HSE06 predicts that the (001) surface of HfS2 [P21/m] (ending in S over Hf, from the bulk band edges) has an electron affinity of 5.29 eV. r²SCAN predicts that the (001) surface of Ag2CdZn3Ga2S8 [P1] (ending in S over 2 Zn, from the bulk band edges) has an electron affinity of 4.32 eV. r²SCAN gives the Nb₂Bi₄O₁₁ (001) surface [P1̄, no. 2] (terminated by half a plane of O, with O beneath, from the bulk band edges) an electron affinity of 4.03 eV. r2SCAN+rVV10 gives the (0001) face of molybdenum sulfide selenide (MoSeS) [P3̄m1, no. 164] (Se-terminated, with Mo beneath, from the bulk band edges) an electron affinity of 3.96 eV. HSE06 predicts that the GaZn₂CuTe₄ (101) surface [I4̄2m, no. 121] (terminated by half a plane of Cu, with Te beneath, from the bulk band edges) has an electron affinity of 3.53 eV. HSE06 gives the (001) surface of Cu4Ga3AlSe8 [P1] (ending in Cu over Se, Cu, Se, Ga, Se, Ga, Se, Cu, Se, Cu, Se and Al, from the bulk band edges) an electron affinity of 4.04 eV. r²SCAN gives the (001) surface of Ruddlesden-Popper SrLa2Al2O7 [I4/mmm] (ending in O over La, from the bulk band edges) an electron affinity of 0.94 eV. r²SCAN gives the orthorhombic zinc monoantimonide (100) surface (Sb-terminated, with Zn beneath, from the bulk band edges) an electron affinity of 4.25 eV. r2SCAN+rVV10 gives the (011) surface of Sb4Se3S3 [Pmc21] (ending in S over S, from the bulk band edges) an electron affinity of 4.86 eV. HSE06 predicts that the InBi₃S₆ (130) surface [Cmc2₁, no. 36] (S-terminated, with BiS beneath, from the bulk band edges) has an electron affinity of 3.98 eV. HSE06 gives the NiPbF₆ (0001) surface [R3̄, no. 148] (terminated by half a plane of Ni, with 3 F beneath, from the bulk band edges) an electron affinity of 6.99 eV. HSE06 gives the BiMnO₅P (101̄) surface [P2₁/c, no. 14] (O-terminated, with O, O and BiMn beneath, from the bulk band edges) an electron affinity of 2.03 eV. HSE06 gives the (101) surface of Ag2CdGeS4 [I-42m] (ending in half a plane of Cd over S, from the bulk band edges) an electron affinity of 4.47 eV. r2SCAN+rVV10 gives the ordered Ba₀.₇₅Sr₀.₂₅S (001) surface [P4/mmm, no. 123] (BaS-terminated, with BaS and SrS beneath, from the bulk band edges) an electron affinity of 2.09 eV. HSE06 predicts that the (010) surface of Sr4Hf3SnO12 [P-1] (ending in 2 O over SrO, from the bulk band edges) has an electron affinity of 1.39 eV. r²SCAN predicts that the IrIn₆O₁₂ (213̄4) surface [R3̄, no. 148] (O-terminated, with In₆IrO₁₀ beneath, from the bulk band edges) has an electron affinity of 5.47 eV. r2SCAN+U predicts that the WMnSrBaO₆ (110) surface [F4̄3m, no. 216] (terminated by 2 O, with BaSrMnWO₂ beneath, from the bulk band edges) has an electron affinity of 2.82 eV. r²SCAN predicts that the AlCuGeSe₄ (110) surface [I4̄, no. 82] (terminated by half a plane of AlSe₂, with Se beneath, from the bulk band edges) has an electron affinity of 4.55 eV. HSE06 predicts that the ZnCdSeS (101̄2) surface [P3m1, no. 156] (terminated by half a plane of S, with Zn beneath, from the bulk band edges) has an electron affinity of 4.76 eV. HSE06 predicts that the Zn₄P₆N₁₂Te (211) surface [I4̄3m, no. 217] (terminated by half a plane of N, with 2 P beneath, from the bulk band edges) has an electron affinity of 1.64 eV. r²SCAN predicts that the ordered Hf₀.₈₇₅Zr₀.₁₂₅O₂ (110) surface [P1, no. 1] (terminated by 4 O, with 2 O and 2 Hf beneath, from the bulk band edges) has an electron affinity of 1.55 eV. r²SCAN gives the MoW₁₁O₃₆ (001) surface [Pmmm, no. 47] (terminated by half a plane of O, with MoO beneath, from the bulk band edges) an electron affinity of 7.29 eV. HSE06 gives the TiBa₃S₅ (110) surface [I4/mcm, no. 140] (Ba-terminated, with 2 S beneath, from the bulk band edges) an electron affinity of 2.55 eV. r²SCAN predicts that the scheelite-type zirconium germanate (101) surface (O-terminated, with Ge, O and O beneath, from the bulk band edges) has an electron affinity of 3.62 eV.